pristine monoclinic ZrO$_2$($\bar{1}$11), surface Zr atom (bonded to 5 O, and to I of the adsorbate; 0.8 Å below the adsorbate-free surface's top heavy atom) beside reacted TiI4 (split into I3Ti (on O and Zr) and I (on Zr)), coverage 0.75 per nm² by r2SCAN ΔSCF on r2SCAN+rVV10 geometries (remark: its lab check passed, but had no case like this; its calibration, in a metal, may not carry over; other products may be lower; less sure for a transition metal in a compound) -> Zr 3d5/2 binding energy (referenced to the vacuum level of the adsorbate-free surface, calibrated to one measured line) 186.58 eV